Formula; System; Method; Remark; Result
reaction Rh(acac)(cod)* + O* → Rh(cyclo[CCH2CH2CHCHCH2CH2CH])(acac)* + OH* on Rh(100); acac: acetylacetonate, cod: 1,5-cyclooctadiene; harmonic transition-state theory on r²SCAN+rVV10//rev-vdW-DF2; the same calculation in rev-vdW-DF2 missed its lab check on barriers; "log10(kf/s⁻¹) at 200 °C, per site at unit coverages 7.7; log10(kf/s⁻¹) at 300 °C, per site at unit coverages 8.5; log10(kf/s⁻¹) at 400 °C, per site at unit coverages 9.1; log10 of the backward rate constant in site⁻¹ s⁻¹ at 300 °C and unit coverages 2.2"
the reaction cyclo[C(CH2CH3)CH2CH2CHCH]* → EtCpH* + H* on Al-terminated Ni2Al3(10-11); EtCpH: 1-ethylcyclopentadiene; harmonic transition-state theory on rev-vdW-DF2; this method missed its lab check on barriers; "log₁₀ of the forward rate constant kf (s⁻¹) at 200 °C 2.8; log₁₀ of the forward rate constant kf (s⁻¹) at 300 °C 4.6; log₁₀ of the forward rate constant kf (s⁻¹) at 400 °C 5.9; log10 of the backward rate constant in site⁻¹ s⁻¹ at 300 °C and unit coverages 3.5"
reaction Ni(CH2CHCH2)(Cp)* + H* → Ni(CH2CHCH2)* + CpH* on Al-terminated NiAl(100); -; harmonic transition-state theory on optB88-vdW//rev-vdW-DF2; "the same calculation in rev-vdW-DF2 missed its lab check on barriers; only an estimate, as no saddle converged"; "log10(kf/s⁻¹) at 200 °C, per site at unit coverages 3.2; log10(kf/s⁻¹) at 300 °C, per site at unit coverages 4.9; log10(kf/s⁻¹) at 400 °C, per site at unit coverages 6.1; log10 of the backward rate constant in site⁻¹ s⁻¹ at 300 °C and unit coverages -2.2"
reaction Ni(tmeda)Cl2* → NiCl2* + tmeda* on Ni/Si-terminated NiSi(111) precovered with 7.8 Ni per nm²; 1.54 nm² cell, tmeda: tetramethylethylenediamine; harmonic transition-state theory on rev-vdW-DF2; "this method missed its lab check on clean surfaces' barriers; an adsorbed state may be short-lived; it may split as it lands; the path may rise further; only an estimate, as no saddle converged; may be too fast, as any rise to the separated fragments isn't counted"; "log₁₀ of the forward rate constant kf (s⁻¹) at 200 °C 7.8; log₁₀ of the forward rate constant kf (s⁻¹) at 300 °C 8.5; log₁₀ of the forward rate constant kf (s⁻¹) at 400 °C 9.0"
the reaction IrF* + H* → Ir* + HF* on Ir(100); -; harmonic transition-state theory on optB88-vdW//rev-vdW-DF2; "the same calculation in rev-vdW-DF2 missed its lab check on barriers; the saddle is only one stage's, and another may be higher; DFT didn't follow the whole path"; "log10(kf/s⁻¹) at 200 °C, per site at unit coverages -1.7; log10(kf/s⁻¹) at 300 °C, per site at unit coverages 0.9; log10(kf/s⁻¹) at 400 °C, per site at unit coverages 2.8; log10 of the backward rate constant in site⁻¹ s⁻¹ at 300 °C and unit coverages 11.6"
bond-breaking step that turns adsorbed N(CH3)2 into adsorbed CH3NCH2 plus hydrogen adatom on Co/Si-terminated CoSi2(110); -; harmonic transition-state theory on r²SCAN+rVV10//rev-vdW-DF2; the same calculation in rev-vdW-DF2 missed its lab check on barriers; "log₁₀ of the forward rate constant kf (s⁻¹) at 200 °C 1.8; log₁₀ of the forward rate constant kf (s⁻¹) at 300 °C 3.7; log₁₀ of the forward rate constant kf (s⁻¹) at 400 °C 5.0; log10 of the backward rate constant in site⁻¹ s⁻¹ at 300 °C and unit coverages 4.5"
surface reaction MoO2I2(ads) + H(ads) → MoO2I(ads) + HI(ads) on Mo(321) bearing 10.8 preadsorbed H per nm²; in-plane cell area 1.11 nm²; harmonic transition-state theory on r²SCAN+rVV10//rev-vdW-DF2; "the same calculation in rev-vdW-DF2 missed its lab check on clean surfaces' barriers; the layer rearranges into a higher form than its reference, and a lower one may exist; it may split as it lands; the path's real top is probably higher; only an estimate, as no saddle converged; may be too fast, as any rise to the separated fragments isn't counted"; "log10(kf/s⁻¹) at 200 °C, per site at unit coverages -10.2; log10(kf/s⁻¹) at 300 °C, per site at unit coverages -6.0; log10(kf/s⁻¹) at 400 °C, per site at unit coverages -3.0"
reaction MoO2Br2(a) + Si(a) → MoO2Br(a) + SiBr(a) on Mo/Si-terminated (110) tetragonal MoSi2; -; harmonic transition-state theory on RPBE//rev-vdW-DF2; -; "log10(kf/s⁻¹) at 200 °C, per site at unit coverages 4.7; log10(kf/s⁻¹) at 300 °C, per site at unit coverages 6.3; log10(kf/s⁻¹) at 400 °C, per site at unit coverages 7.4; log10 of the backward rate constant in site⁻¹ s⁻¹ at 300 °C and unit coverages 8.3"